DFT results

crystal; system; method; remark; result
amorphous form of Ga2O3; Ga atom (bonded to 4 O at 1.81 to 1.90 Å) (the lower in coupling of 2 such), sample 1, generated by quenching, no defect introduced; r²SCAN with semicore states; "such values missed their lab check; a learned potential made the glass"; ⁷¹Ga NMR quadrupolar coupling parameter C_Q -24.5 MHz
In-Ga-Zn oxide (amorphous, 2:1:1 metal atomic ratio); "Ga atom (bonded to 4 O; 3.45 Å from the defect) at an O vacancy holding one H (charge -1; as H on metal; the missing O was bonded to 2 In and 1 Ga; nearest metals Ga at 1.5 Å, In at 1.7 Å, In at 2.3 Å, Ga at 3.8 Å and In at 3.9 Å)"; DFT-r2SCAN; "such values missed their lab check; a learned potential made the glass; metals trap two of the electrons, and in HSE06 such forms are almost never as stable as charge +1"; "⁷¹Ga NMR quadrupolar coupling parameter C_Q 19.9 MHz; EFG asymmetry parameter η 0.88"
amorphous In-Ga-O with In:Ga = 1:2; Ga atom (bonded to 4 O at 1.84 to 1.87 Å), sample 1, generated by quenching, no defect introduced; LAK on r²SCAN geometries; "such values missed their lab check; a learned potential made the glass"; ⁷¹Ga NMR quadrupolar coupling parameter C_Q -19.2 MHz
low-density amorphous structure of InGaZnO4 at 5.24 grams per cubic centimetre; "Ga atom (bonded to 4 O; 3.69 Å from the defect) at an O vacancy (charge 0; the missing O was bonded to 1 In and 2 Zn; nearest metals In at 1.7 Å, Zn at 1.7 Å, Zn at 2.9 Å, Ga at 3.1 Å and Ga at 3.3 Å)"; LAK on r²SCAN geometries; "such values missed their lab check; a learned potential made the glass"; ⁷¹Ga NMR quadrupolar coupling parameter C_Q 19.2 MHz
In-Ga-Zn oxide (amorphous, 1:2:1 metal atomic ratio); "Ga atom (bonded to 4 O; 3.18 Å from the defect) at an O vacancy holding two H (charge +2; as one H on metal and a hydroxyl; the missing O was bonded to 2 In, 1 Ga and 1 Zn; nearest metals Zn at 2.0 Å, Ga at 2.1 Å, In at 2.5 Å, In at 2.9 Å and Ga at 3.2 Å)"; LAK on r²SCAN geometries; "such values missed their lab check; a learned potential made the glass"; ⁷¹Ga NMR quadrupolar coupling parameter C_Q 14.7 MHz
In-Ga-Zn oxide (amorphous, 1:3:2 metal atomic ratio); Ga atom (bonded to 4 O at 1.84 to 1.85 Å), sample 7, generated by quenching, no defect introduced; r²SCAN with semicore states; "such values missed their lab check; a learned potential made the glass"; ⁷¹Ga NMR quadrupolar coupling parameter C_Q 10.3 MHz
amorphous In-Ga-O with In:Ga = 3:1; "Ga atom (bonded to 4 O; 3.91 Å from the defect) at an O vacancy (charge 0; the missing O was bonded to 4 In; nearest metals In at 1.8 Å, In at 2.2 Å, In at 2.3 Å, In at 2.4 Å and Ga at 3.6 Å)"; HSE06 on r²SCAN geometries; "such values missed their lab check; a learned potential made the glass"; ⁷¹Ga NMR quadrupolar coupling parameter C_Q 18.8 MHz
In-Ga-Zn oxide (amorphous, 1:4:1 metal atomic ratio); "Ga atom (neighbours O at 1.83, 1.84, 1.87 and 1.90 Å; nearest metal Ga at 2.87 Å; 2.75 Å from the defect) at interstitial H (charge +1; as a hydroxyl; nearest metals Ga at 2.5 Å, In at 2.7 Å, Ga at 2.8 Å, In at 3.1 Å and Ga at 3.2 Å)"; DFT-r2SCAN; "such values missed their lab check; a learned potential made the glass"; "⁷¹Ga NMR quadrupolar coupling parameter C_Q 17.2 MHz; EFG asymmetry parameter η 0.21"
amorphous In-Ga-O with In:Ga = 1:5; Ga atom (bonded to 4 O at 1.83 to 1.88 Å) (the lower in coupling of 2 such), sample 1, generated by quenching, no defect introduced; r²SCAN with semicore states; "such values missed their lab check; a learned potential made the glass; the sign means little, as η is near 1"; ⁷¹Ga NMR quadrupolar coupling parameter C_Q 7.7 MHz
amorphous Ga-Zn-O with Ga:Zn = 5:1; "Ga atom (bonded to 4 O; 3.95 Å from the defect) at an O vacancy holding one H (charge +1; as H on metal; the missing O was bonded to 3 Ga; nearest metals Ga at 2.0 Å, Ga at 2.4 Å, Ga at 2.5 Å, Ga at 3.1 Å and Zn at 3.5 Å)"; DFT-r2SCAN; "such values missed their lab check; a learned potential made the glass"; "⁷¹Ga NMR quadrupolar coupling parameter C_Q 15.5 MHz; EFG asymmetry parameter η 0.76"